DFT results

PtRhCu2 (Cmmm) was studied in optB86b-vdW, where its density of states within about 0.2 eV of the Fermi energy equals 1.434 states/eV per atom and its average Fermi velocity equals 2.704 10⁵ m/s.

Within r2SCAN, AlScN₂ (No. 12) is found to have a theoretical lowest direct band-gap energy E_dir of 1.622 eV.

SrPt2Cu3 (P6/mmm) was studied in PBEsol, where its bulk modulus K equals 129 GPa.

CaZnGe (Cmcm) was studied in HSE06, where its theoretical bandgap energy equals 0.00 eV.

Zn₂SeS (No. 8) was studied in PBEsol, where its highest Γ-point phonon frequency of the simulation cell equals 317.7 cm^-1 and its energy relative to the composition-weighted average of ZnS and ZnSe in their P63mc forms equals 5.089 meV/atom.

MgBePb2P2As2 (P1) was studied in PBEsol, where its theoretical bandgap energy equals 0.00 eV.

Ba₃NiO₄ (No. 139) was studied in HSE06, where its softest optical mode frequency at q = 0 (negative if unstable) equals -43.75 cm^-1.

MgHg₂Te₃ (No. 44) (pressurized to 4 GPa) was studied in evGW0@r2SCAN, where its theoretical lowest direct band-gap energy E_dir equals 1.444 eV.

RbCsMgBr₂Cl₂ (No. 107) was studied in PBEsol, where its hole effective mass (harmonic mean over directions) equals 1.786 mₑ, its Voigt–Reuss–Hill shear modulus equals 8.89 GPa, its VRH-averaged elastic modulus E equals 23.11 GPa, its elastic constant C11 equals 39.42 GPa, its elastic constant C12 equals 14.09 GPa and its elastic constant C13 equals 9.09 GPa.

Within r2SCAN, Ti2PdNiZn2In2 (P-4m2) is found to have a density of states within about 0.2 eV of the Fermi energy of 0.484 states/eV per atom.

Within r2SCAN, BaCu₂Al (No. 166) is found to have a lattice parameter along the a axis of 4.307 Å, a lattice parameter c of 17.15 Å, a mass per unit volume of 5.269 g cm⁻³ and an average nearest-neighbour interatomic distance of 2.668 Å.

InSbF₆ (No. 12) ([100]–[010] shear strain: +2.25%) was studied in r2SCAN, where its softest optical mode frequency at q = 0 (negative if unstable) equals 49.16 cm^-1, its orientationally averaged electronic relative permittivity ε_r,∞ equals 2.594 and its static refractive index n(0) averaged over directions equals 1.611.

KMgBO₃ (No. 15) was studied in PBEsol, where its softest optical mode frequency at q = 0 (negative if unstable) equals 93.72 cm^-1, its orientationally averaged electronic relative permittivity ε_r,∞ equals 2.838 and its static refractive index n(0) averaged over directions equals 1.685.

Within PET-MAD-S 1.6 (machine-learned potential), PNO (No. 24) (+2% isotropic strain within the (010) plane) is found to have a ΔE vs. the undeformed cell of 6.198 meV/atom and an avg. in-plane stress (+ = tension) of 3.790 GPa.

Within B3LYP, SnZrSi₂O₇ (No. 5) is found to have a theoretical bandgap energy of 4.70 eV.

Within PBEsol, Rb₂AuI (No. 123) is found to have a static dielectric constant ε_0 of 8.5.